DFT results

Sb2AlAs3 (space group P3m1)
functional: GGA-PBE
E_f: -0.02 eV/atom

ordered Zr₀.₇₅Ti₀.₂₅O₂ (space group Pmm2)
functional: SevenNet-l3i5 (machine-learned potential)
E_f: -3.18 eV/atom

NiCu₂ (space group Fm3̄m)
functional: GGA-PBE
E_f: 0.43 eV/atom

HfMoC (space group P3m1)
functional: GGA-PBEsol
E_f: -0.48 eV/atom

Zn2InAl3O8 (space group R-3m)
functional: GGA-PBE
remark: doubtful: it includes the strain energy of another functional's geometry
E_f: -2.40 eV/atom

CaSrZr₂O₆ (space group Amm2)
functional: GGA-PBE
E_f: -3.23 eV/atom

B2AsSb (space group R3m)
functional: GGA-PBE
remark: doubtful: it includes the strain energy of another functional's geometry
E_f: 0.24 eV/atom

SnSi₃C₂Ge₂ (space group Cmm2)
functional: r²SCAN
E_f: 0.38 eV/atom